{"compound": "OsO4 adsorbate on a hydroxylated α-Al2O3(0001) surface with a bridging OH coverage of 15.3 per nm²", "system": "coverage 0.73 per nm², intact", "method": "r2SCAN+rVV10", "shortest bond from adsorbate Os to surface O [Å]": 2.72, "shortest hydrogen bond (O-H···O, from the surface's H to the acceptor) [Å]": 1.93, "largest change in Os-O bond length on adsorption [Å]": 0.013}
{"compound": "one Sb atom on free-standing monolayer h-BN with a single B vacancy whose 3 rim atoms are replaced by O", "method": "HSE06+rVV10 on r2SCAN+rVV10 geometries", "remark": "not checked against measurements; assumes that the spin changes freely", "barrier to pass through the sheet from where it lands [eV]": 5.32}
{"compound": "wurtzite AlN with La on 4.17% of the cation sites", "system": "stress-free, one quasi-random Al46La2N48 cell", "method": "r2SCAN+rVV10", "effective coordination number of Al": 4.0, "mean bond length of Al [Å]": 1.897, "effective coordination number of La": 4.0, "mean bond length of La [Å]": 2.299, "effective coordination number of N": 3.9, "mean bond length of N [Å]": 1.898}
{"compound": "amorphous phase of InGaZnO4 (270 K/ps quench)", "system": "In atom (with a share of the trapped electrons; neighbours O at 2.08, 2.10 and 2.23 Å; nearest metal Zn at 2.66 Å; 1.57 Å from the defect) at an O vacancy holding one H (charge -1; as H on metal; the missing O was bonded to 1 In and 3 Zn; nearest metals In at 1.6 Å, In at 1.8 Å, Zn at 2.0 Å, Zn at 3.6 Å and In at 3.9 Å)", "method": "HSE06 ΔSCF on r2SCAN geometries", "remark": "not checked against measurements; a learned potential made the glass; metals trap two of the electrons, and in HSE06 such forms are almost never as stable as charge +1; includes a lasting rearrangement of the glass; without the cell's charged background, about 0.2 eV higher per unit of positive charge", "core-level In 3d binding-energy shift (relative to its element's mean in the defect-free film) [eV]": 0.46}
{"compound": "Al(CH3)F2* → Al(CH3)F* + F* on W(110)", "method": "harmonic transition-state theory on RPBE//rev-vdW-DF2", "log10 of the forward rate constant in s⁻¹ (200 °C)": 7.3, "log10 of the forward rate constant in s⁻¹ (300 °C)": 8.3, "log10 of the forward rate constant in s⁻¹ (400 °C)": 9.0, "log10 of the backward rate constant in s⁻¹ (300 °C, per site at unit coverages)": 11.8, "log10 of the reaction probability per collision from the gas (300 °C)": -0.2}
{"compound": "gas-phase dissociation MoCl4(OiPr) → MoCl4 + OiPr", "method": "PBE0-D3(BJ)//ωB97X-D3(BJ)", "remark": "not checked against measurements", "bond dissociation energy at 0 K [eV]": 2.33}
{"compound": "Pca2₁ ZrO2 with Gd on 12.5% and Ta on 12.5% of the cation sites", "system": "stress-free, one quasi-random Zr24Gd4Ta4O64 cell, single domain, axis 1 the long one and 3 along the polarization as counted from fluorite", "method": "DFT-HSE06", "remark": "not checked against measurements", "elastic constant C11 [GPa]": 233, "elastic constant C22 [GPa]": 364, "elastic constant C33 [GPa]": 350, "elastic constant C23 [GPa]": 111, "elastic constant C13 [GPa]": 55, "elastic constant C12 [GPa]": 87}
{"compound": "gaseous TiF3(NH3)⁻", "system": "singlet, in loosely held pieces, anion of: amminetrifluorotitanium", "method": "ωB97X-D3(BJ)", "remark": "a ground state's spin is unsure", "Hirshfeld charge on the Ti atom [e]": 0.13, "least positive Hirshfeld charge on one F atom [e]": -0.36, "most positive Hirshfeld charge on one F atom [e]": -0.35}